Task: estimate the DFT (r2SCAN) result for SnCu2BaGe [P4/nmm].
Answer: reflectance (450 nm) 40 %, reflectance (550 nm) 43 %, reflectance (633 nm) 52 % and reflectance (650 nm) 53 %

Q: What does DFT (r2SCAN) give for Zn2Ni3Sb [P-3m1]?
A: The reflectance (450 nm) is 38 %, the reflectance (550 nm) is 50 %, the reflectance (633 nm) is 48 % and the reflectance (650 nm) is 47 %.

Q: What does DFT (r2SCAN) give for Co2HfIn [P4/mmm]?
A: The reflectance (450 nm) is 51 %, the reflectance (550 nm) is 50 %, the reflectance (633 nm) is 49 % and the reflectance (650 nm) is 48 %.

Q: What does DFT (r2SCAN) give for GaZr2Si [P2_1/m]?
A: The reflectance (450 nm) is 46 %, the reflectance (550 nm) is 48 %, the reflectance (633 nm) is 47 % and the reflectance (650 nm) is 47 %.

Q: What does DFT (r2SCAN) give for RhW2B2 [Immm]?
A: The reflectance (450 nm) is 54 %, the reflectance (550 nm) is 58 %, the reflectance (633 nm) is 60 % and the reflectance (650 nm) is 60 %.

Q: What does DFT (r2SCAN) give for Ag2Pd3Mg [Cmmm]?
A: The reflectance (450 nm) is 54 %, the reflectance (550 nm) is 60 %, the reflectance (633 nm) is 62 % and the reflectance (650 nm) is 62 %.

Task: estimate the DFT (r2SCAN) result for V4Mo4Cr [I4/mmm].
Answer: reflectance (450 nm) 57 %, reflectance (550 nm) 59 %, reflectance (633 nm) 60 % and reflectance (650 nm) 61 %

Task: estimate the DFT (r2SCAN) result for MgCu2SbS4 [I-42m].
Answer: reflectance (450 nm) 28 %, reflectance (550 nm) 29 %, reflectance (633 nm) 26 % and reflectance (650 nm) 24 %

Q: What does DFT (r2SCAN) give for AlZnAu [Fddd]?
A: The reflectance (450 nm) is 56 %, the reflectance (550 nm) is 85 %, the reflectance (633 nm) is 88 % and the reflectance (650 nm) is 88 %.

Q: What does DFT (r2SCAN) give for Y6AsP2Se3 [C2/m]?
A: The reflectance (450 nm) is 24 %, the reflectance (550 nm) is 17 %, the reflectance (633 nm) is 8 % and the reflectance (650 nm) is 8 %.

Task: estimate the DFT (r2SCAN) result for ilmenite BiAgO3.
Answer: reflectance (450 nm) 18 %, reflectance (550 nm) 24 %, reflectance (633 nm) 25 % and reflectance (650 nm) 26 %

Task: estimate the DFT (r2SCAN) result for Au4LaSr3 [Im-3m].
Answer: reflectance (450 nm) 10 %, reflectance (550 nm) 59 %, reflectance (633 nm) 76 % and reflectance (650 nm) 76 %